formula & space group & method & result \\
\hline
Na3PuO4 & Cmmm & DFT-HSE06 & calculated direct gap E$_g$^dir 3.17 eV \\
MnAl$_2$Te$_4$ & I$\bar{4}$, #82 & r2SCAN+rVV10 & n-type DOS effective mass 1.2 m0; 300 K effective density of conduction-band states N$_C$ 3.3e+19 cm⁻³; energy distance to the next-lowest conduction band with the same spin orientation 0.01 eV; m$_h$ 1.5 m0; density-of-states mass m$_d$* for holes 2.3 m0; valence-band effective DOS at room temperature 8.6e+19 cm⁻³ \\